crystal & space group & system & method & remark & E$_{vac}$ − E$_{CBM}$ [eV] \\
\hline
LaH$_2$I & R$\bar{3}$m, #166 & nanosheet, 1-layer & rVV10 & - & 4.0 \\
K$_2$MnI$_5$ & I4mm, #107 & (100) facet, 4.2 Å thick film & vdW-DF & - & 5.2 \\
BeHgS$_2$ & Pmn2$_1$, #31 & (010) facet, 7.6 Å thick film & PBEsol & - & 4.0 \\
Pt3TeS2Se3 & Cm & sheet, 2 layers & HSE06+D3(BJ) & doubtful & 4.1 \\
Pb$_3$Zn$_2$S$_2$Te$_3$ & Cm, #8 & (010) facet, 6.1 Å thick film & HSE06 & - & 4.5 \\
ordered Mg$_{0.5}$Zn$_{0.5}$S$_{0.5}$Se$_{0.5}$ & R3m, #160 & (11$\bar{2}$0) facet, 4.0 Å thick film & PBEsol & - & 3.3 \\
CsPbAs & R3m, #160 & (010) facet, 10.9 Å thick film & HISS & - & 2.3 \\
ordered Cd$_{0.5}$Hg$_{0.5}$Te & - & Zn$_\text{Hg}$ center in a sheet, 1/8 substitution & HSE06 & - & 3.6 \\
InNbO$_3$ & R$\bar{3}$, #148 & nanosheet, 4-layer stack & HSE12 & - & 3.0 \\
LuYO4 & - & (010) film, about 7 Å thick (on the ordered crystal's own axes), with La for the outermost Lu & r2SCAN & - & 0.8 \\
Pb$_4$SnSe$_5$ & Immm, #71 & (100) facet, 8.6 Å thick film & GAM & - & 3.4 \\
CaZnSbH & R3m, #160 & (11$\bar{2}$0) facet, 4.3 Å thick film & PBEsol & - & 2.8 \\
RuSbAs & P2$_1$/c, #14 & (010) facet, 16.1 Å thick film & TM & - & 4.8 \\
perovskite lanthanum yttrium oxide & - & (100) facet, 12.1 Å thick film & r2SCAN & - & 1.8 \\
La3AgO6 & P2/m & (110) surface, 6.4 Å film & r2SCAN+D3(BJ)-ATM & - & 3.9 \\
Ba$_3$IrO$_6$ & C2/m, #12 & (010) facet, 9.0 Å thick film & r2SCAN & not the ground state; doubtful: the cells may differ in a second way, such as a distortion that only some of them made, so their differences needn't come from the stated change & 4.0 \\